compound & symmetry & case & experiment & method & remark & result \\
\hline
GeSi₃Ti₄ & P2/m & +1% biaxial strain in the (100) plane & - & DFT (r2SCAN) & - & volume 15.0 Å³/atom \\
Mg₃O₄Zn & Pmmm & -3% uniaxial strain along [100], other dimensions held & - & DFT (PBEsol) & without LO-TO splitting & highest zone-center phonon frequency 591 cm-1 \\
MoSe₃TeW & P3m1 & - & - & DFT (LDA) & - & theoretical smallest direct gap 0.909 eV \\
HfZrN2 & P4/mmm & - & - & rSCAN & - & theoretical band gap 0.00 eV \\
SSe₃W₂ & P3m1 & -2.4% biaxial strain in the (0001) plane & - & GFN1-xTB (tight binding) & doubtful: it relaxed to a cell whose proportions differ from the given one's by over 8% & mean electron effective mass 0.48 m_e \\
AsNb₃P₂ & Cm & Cm order with 50% unlike pairs & - & DFT (PBEsol) & - & density 7.160 g/cm³; mean distance to the nearest neighbour 2.532 Å; lattice constant a 11.88 Å; lattice constant b 3.356 Å; lattice constant c 10.08 Å; β of the conventional cell 106.4 ° \\
Ta2Zr3C5 & P-6m2 & - & - & DFT (PBEsol) & - & formation energy -0.20 eV/atom \\
Ag₂GeO₃ & Cmc2₁ & - & - & MACE-MPA-0 (machine-learned potential) & - & lowest optical phonon at the zone centre (negative if imaginary) 20.38 cm⁻¹ \\
Ge₂Si & Cmcm & - & - & rVV10 & doubtful: it includes the strain energy of another functional's geometry & formation energy 0.04 eV/atom \\
CoO₆Sr₂V & P4/mmm & - & - & DFT (LDA) & - & density of states within about 0.2 eV of the Fermi level 0.433 states/eV per atom; spin polarisation near the Fermi level -59.85 %; largest spin moment on one atom 1.488 μB \\
CIn₂S & P3m1 & -1% biaxial strain in the (0001) plane & - & DFT (PBEsol) & - & lattice constant a 3.752 Å; lattice constant c 6.654 Å; density 5.602 g/cm³; mean distance to the nearest neighbour 2.261 Å; shortest distance from S to its first shell of neighbours 2.538 Å; longest distance from S to its first shell of neighbours 2.748 Å \\
BrClN₂Th₂ & P2₁/m & - & - & r2SCAN+rVV10 & - & mean electron effective mass 0.66 m_e \\
CaGe2O5 & P-1 & - & - & revPBE+D3(BJ) & - & hole mass (harmonic mean over directions) 2.742 m_e \\
GaN₂Si & P6₃/mmc & - & - & PET-OMat-S (machine-learned potential) & - & volume 11.7 Å³/atom \\
Ge₁₃Si & R3m & -1.5% biaxial strain in the (10-10) plane & - & PBEsol0 & - & theoretical smallest direct gap 1.288 eV \\
alpha-FeO₄S & - & - & ordered moment = 4.1 μB (orthorhombic, for Fe, 4.2 K) & LDA+U & - & largest spin moment on one atom 3.799 μB \\
CdF₄Zn & - & sheet & - & PW91 & doubtful & hole mass (harmonic mean over directions) 2.135 m_e \\
BInN₂ & P3m1 & - & - & rev-vdW-DF2 & doubtful: it includes the strain energy of another functional's geometry & formation energy 0.10 eV/atom \\
SiTi & Cmmm & - & - & rSCAN & - & volume 14.4 Å³/atom \\
Fe2Ni & P-3m1 & -3.6% biaxial strain in the (0001) plane & - & DFT (PBE) & - & volume 10.9 Å³/atom \\
corundum V2O3 & R-3c & - & - & r2SCAN+rVV10 & - & net magnetic moment 0.80 μB/atom \\
As₂S₃ & P-1 & -2.25% uniaxial strain along [100] & - & GLLB-SC & - & hole mass (harmonic mean over directions) 1.431 m_e \\
SiSn & Pmma & - & - & PET-MAD-S 1.6 (machine-learned potential) & without LO-TO splitting & highest zone-center phonon frequency 428 cm-1 \\
Ba₄GaO₈Ta & C2/m & - & - & MACE-MPA-0 (machine-learned potential) & - & formation energy -2.82 eV/atom \\
AgI₃KNa & Pmm2 & - & - & DFT (PBEsol) & - & theoretical smallest direct gap 2.264 eV \\
Si₃Sn & Pmma & +4.5% uniaxial strain along [010] & - & DFT (PBE) & - & uniaxial stress, positive in tension 3.726 GPa \\
Ni₂PtRuSi₄Zr₂ & C222 & - & - & PET-OMat-S (machine-learned potential) & - & formation energy -0.81 eV/atom \\
O₆Sn₂TiZr & Pmm2 & - & - & SevenNet-l3i5 (machine-learned potential) & - & lowest optical phonon at the zone centre (negative if imaginary) -80.10 cm⁻¹ \\
Mg3CTe & Pm-3m & +1.2% biaxial strain in the (001) plane & - & PBEsol+D3(BJ) & - & theoretical band gap 0.82 eV \\
SrBaRhO4 & I4mm & +2.4% biaxial strain in the (001) plane & - & DFT (PBE) & - & theoretical band gap 0.00 eV \\
SeSnTe & - & sheet & - & DFT (PBE) & - & work function 5.21 eV \\
fluorite-type CoSi2 & Fm-3m & - & - & PW91 & without LO-TO splitting & highest zone-center phonon frequency 327 cm-1 \\